First-principles data

We ran DFT (r2SCAN) on an O atom (bonded to 2 In and 1 Ga; 2.68 Å from the defect) at an O vacancy (charge 0; the missing O was bonded to 2 In and 1 Ga; nearest metals In at 2.4 Å, In at 2.5 Å, Ga at 3.1 Å, Ga at 3.4 Å and In at 3.5 Å) in a-InGaZnO4 (low density, 5.24 g/cc) (remark: such values missed their lab check; a learned potential made the glass) and found that its ¹⁷O C_Q is 3.89 MHz and its EFG tensor asymmetry is 0.72.